| Compound | Space group | Case | Method | net magnetization [μ_B/atom] |
|---|---|---|---|---|
| CeAgGe | P6₃mc, hexagonal | (11-20) surface, film thickness 4.5 Å | DFT-PBEsol | 0.30 |
| SrNiF₄ | - | thin film exposing the (010) face, slab thickness of about 7 Å, indexed in the ordered cell, F atoms nearest the surface replaced with Br | DFT-PBEsol | 0.33 |